Calculated properties

r²SCAN predicts that a (110)-oriented surface of Ta-Pd compound Ta2Pd3 (I4/mmm) (thickness t = 6.0 Å) has a density of states within about 0.2 eV of the Fermi level of 0.786 states/eV per atom.

r²SCAN gives a (110)-oriented surface of Ta-Au compound TaAu5 (C2/m) (thickness t = 11.1 Å) a density of states within about 0.2 eV of the Fermi level of 0.449 states/eV per atom.

r²SCAN predicts that a (010)-oriented surface of Sc2CuGe2 (scandium copper germanide) (C2/m) (thickness t = 4.0 Å) has a density of states within about 0.2 eV of the Fermi level of 0.496 states/eV per atom.

vdW-DF-cx gives a (10-10) thin film of Co-Au-Sn compound Co3AuSn2 (roughly 11 angstroms thick, using the ordered phase's crystallographic axes) a density of states within about 0.2 eV of the Fermi level of 0.946 states/eV per atom, a spin polarisation near the Fermi level of -37.93 % and a largest spin moment on one atom of 1.340 μB.

HSE06 predicts that a (100)-oriented surface of Ta-W compound Ta4W (I4/m) (thickness t = 3.6 Å) has a density of states within about 0.2 eV of the Fermi level of 1.062 states/eV per atom.

PBEsol predicts that the Ta-W-Mo compound TaW2Mo (Imm2) has a density of states within about 0.2 eV of the Fermi level of 0.380 states/eV per atom, a mean Fermi velocity of 7.965 10⁵ m/s, a shear modulus (Hill average) of 128.2 GPa, a Young's modulus (Hill average) of 334.2 GPa, a Poisson's ratio (Hill average) of 0.303 and a longitudinal speed of sound in a polycrystal of 5.213 km/s.

PBEsol predicts that a (110)-oriented surface of Ca-La-Zn compound CaLa2Zn (P4mm) (thickness t = 10.3 Å) has a density of states within about 0.2 eV of the Fermi level of 1.220 states/eV per atom.

PBEsol gives the Ag-Cu compound Ag5Cu2 (R-3m) a density of states within about 0.2 eV of the Fermi level of 0.277 states/eV per atom.

HSE06 predicts that a (001)-oriented surface of Ag-In compound Ag8In (I4/mmm) (thickness t = 6.2 Å) (remark: doubtful) has a density of states within about 0.2 eV of the Fermi level of 0.248 states/eV per atom.

HSE12s predicts that a (110)-oriented surface of Pt-Cu-Al compound PtCu2Al (F-43m) (thickness t = 4.2 Å) (remark: doubtful) has a density of states within about 0.2 eV of the Fermi level of 0.296 states/eV per atom.

HSE06 predicts that the (0001) surface of Ta (P63/mmc) (9.3 Å film) has a density of states within about 0.2 eV of the Fermi level of 0.820 states/eV per atom.

optB88-vdW predicts that a (100) film of MoRu2Ni (about 8 Å thick ({11-20} on the underlying hexagonal axes), with Pt for the outermost Ni) has a density of states within about 0.2 eV of the Fermi level of 1.157 states/eV per atom.

r²SCAN gives a (10-10)-oriented surface of Nb-Zn-Al compound Nb2ZnAl3 (P63/mmc) (thickness t = 13.3 Å) a density of states within about 0.2 eV of the Fermi level of 0.488 states/eV per atom.

TASK predicts that the Y-Sc-In compound Y2ScIn2 (P4/mbm) has a density of states within about 0.2 eV of the Fermi level of 0.601 states/eV per atom.

PBEsol gives V2MoSi (vanadium molybdenum silicide) (Ama2) a density of states within about 0.2 eV of the Fermi level of 0.753 states/eV per atom, a shear modulus (Hill average) of 130.1 GPa, a Young's modulus (Hill average) of 328.8 GPa, a Poisson's ratio (Hill average) of 0.263, a longitudinal speed of sound in a polycrystal of 7.530 km/s and a transverse speed of sound in a polycrystal of 4.269 km/s.

r2SCAN+SOC predicts that a (11-20)-oriented surface of Zr4RuAlC2 (zirconium ruthenium aluminum carbide) (P-6m2) (thickness t = 6.5 Å) (remark: doubtful) has a density of states within about 0.2 eV of the Fermi level of 0.535 states/eV per atom.

LDA predicts that a (010) thin film of Mn-Fe compound Mn5Fe (thickness ≈ 11 Å) (remark: doubtful) has a density of states within about 0.2 eV of the Fermi level of 1.677 states/eV per atom, a spin polarisation near the Fermi level of 8.53 % and a largest spin moment on one atom of 0.996 μB.

HSE06 predicts that the (100) surface of LaIr2GaGe (P4/nmm) (8.4 Å film) has a density of states within about 0.2 eV of the Fermi level of 0.387 states/eV per atom.

HISS predicts that a (111)-oriented surface of Ca-Tl compound CaTl3 (Pm-3m) (thickness t = 22.0 Å) has a density of states within about 0.2 eV of the Fermi level of 0.460 states/eV per atom.

rev-vdW-DF2 predicts that a (100)-oriented surface of Ca-Mg-In compound CaMgIn (P4/nmm) (thickness t = 17.8 Å) (remark: doubtful) has a density of states within about 0.2 eV of the Fermi level of 0.545 states/eV per atom.

r2SCAN+rVV10 gives a (110)-oriented surface of Pd4AgO8 (palladium silver oxide) (C2/m) (thickness t = 5.2 Å) a density of states within about 0.2 eV of the Fermi level of 0.526 states/eV per atom.

PBEsol gives a (100)-oriented surface of Ni-Cu compound NiCu3 (I4/mmm) (thickness t = 7.1 Å) (remark: doubtful) a density of states within about 0.2 eV of the Fermi level of 0.500 states/eV per atom.

r²SCAN gives the (100) surface of TiCoGe (Pnma) (6.1 Å film) a density of states within about 0.2 eV of the Fermi level of 0.517 states/eV per atom.

rVV10 gives a sheet of VTe5 (Cmcm) (1 layer) a density of states within about 0.2 eV of the Fermi level of 0.211 states/eV per atom and a largest spin moment on one atom of 1.244 μB.

LDA+SOC gives a sheet of TaSe2 (R-3m) (1 layer) a density of states within about 0.2 eV of the Fermi level of 0.627 states/eV per atom.

HSE12s predicts that a (110)-oriented surface of Ag8P (silver phosphide) (I4/mmm) (thickness t = 12.1 Å) has a density of states within about 0.2 eV of the Fermi level of 0.253 states/eV per atom.

PBEsol predicts that a (10-10)-oriented surface of Mg-Ni compound MgNi (P63/mmc) (thickness t = 12.9 Å) has a density of states within about 0.2 eV of the Fermi level of 0.636 states/eV per atom.

r²SCAN gives a (110)-oriented surface of Sc-Rh-Au compound Sc5RhAu4 (P4/mmm) (thickness t = 9.4 Å) (remark: doubtful) a density of states within about 0.2 eV of the Fermi level of 0.714 states/eV per atom.

PBEsol gives a (001) thin film of Pt-Ni-Al compound Pt6Ni2Al (thickness ≈ 8 Å, indices referred to the ordered cell, Rh substituted for the outermost Pt) a density of states within about 0.2 eV of the Fermi level of 1.690 states/eV per atom.

r2SCAN+SOC gives a (110)-oriented surface of La-Ga-Al compound LaGa4Al (Cmcm) (thickness t = 4.3 Å) a density of states within about 0.2 eV of the Fermi level of 0.436 states/eV per atom.

HSE06 predicts that a (11-20)-oriented surface of TiNb3C2P2 (P3m1) (thickness t = 4.9 Å) has a density of states within about 0.2 eV of the Fermi level of 0.329 states/eV per atom.

HSE06 gives a (110)-oriented surface of Ba-Au-Ag compound Ba5AuAg4 (P4/mmm) (thickness t = 8.5 Å) a density of states within about 0.2 eV of the Fermi level of 0.837 states/eV per atom.